{"compound": "protolysis reaction WCl5(g) + CH3CH(CH3)OH(g) → W(CH3CH(CH3)O)Cl4(g) + HCl(g)", "method": "PW6B95-D3(BJ)//ωB97X-D3(BJ)", "remark": "the same calculation in ωB97M-V missed its lab check on activation energies; strong spin-orbit coupling is left out", "enthalpy barrier at 298 K with respect to the free reactants on the doublet potential energy surface [kJ mol⁻¹]": -16.4}
{"compound": "homogeneous gas reaction in which SiHCl3 and Al(C2H5)3 swap ligands to yield SiCl3CH2CH3 and AlH(C2H5)2", "method": "PBE0-D3(BJ)//ωB97X-D3(BJ)", "remark": "not checked against measurements", "H(TS) − H(separated reactants) at 298 K on the singlet (S = 0) surface [kJ mol⁻¹]": 54.7}